Computed values

Calculations on hafnium-site bismuth (Bi<sub>Hf</sub>) in monoclinic HfO<sub>2</sub> (charge 0, spin 1/2, about C1 symmetry, nucleus: O with 3 Hf at 2.15 to 2.22 Å, 1 Bi at 2.26 Å and 1 O at 2.47 Å, 2.26 Å from the atom with the most spin) with PBEsol on HSE06 geometries (remark: this charge is never the stable one) yield a ¹⁷O hyperfine coupling (A<sub>xx</sub> + A<sub>yy</sub> + A<sub>zz</sub>)/3 of -42.6 MHz, an anisotropic ¹⁷O hyperfine coupling constant b (A∥ = a + 2b) of -19.7 MHz, a ¹⁷O NQCC of -2.12 MHz and a net spin within the atom's Voronoi cell of 0.125 electrons.